Simulation summary

Task: estimate the LDA result for a (11-20) slab of rhombohedral mercury zinc telluride (Hg2Zn3Te5) (space group R3m) (8.8 Å thick) (remark: doubtful: it includes the strain energy of another functional's geometry).
Answer: E_surf 0.35 J/m²

Task: estimate the LDA result for the (110) surface of NiAgAl2 (space group P4/mmm) (10.2 Å film) (remark: doubtful: it includes the strain energy of another functional's geometry).
Answer: E_surf 1.51 J/m²

Task: estimate the PBEsol result for a (1 0 0) slab of monoclinic magnesium platinum silicide (MgPt2Si2) (space group C2/m) (9.9 Å thick).
Answer: E_surf 1.46 J/m²

Task: estimate the PBEsol result for the (110) surface of TaPt (space group P4/nmm) (7.1 Å film).
Answer: E_surf 2.23 J/m²

Task: estimate the r2SCAN+SOC result for rhombohedral intermetallic TiTa2Ru4Al (11-20) (space group R-3m) (6.5 Å thick) (remark: doubtful: it includes the strain energy of another functional's geometry).
Answer: E_surf 2.70 J/m²

Task: estimate the HSE06 result for tetragonal intermetallic MgHfBi (1 0 0) (space group P4/nmm) (8.7 Å thick) (remark: doubtful: it includes the strain energy of another functional's geometry).
Answer: E_surf 1.11 J/m²

Task: estimate the r2SCAN+D3(BJ) result for the (001) surface of Ta2WGe3Si3 (space group C2) (6.6 Å film).
Answer: E_surf 2.43 J/m²

Q: What does AM05 give for orthorhombic Sc3As2S (0 1 0) (space group Immm) (10.7 Å thick) (remark: doubtful: it includes the strain energy of another functional's geometry)?
A: The E_surf is 0.70 J/m².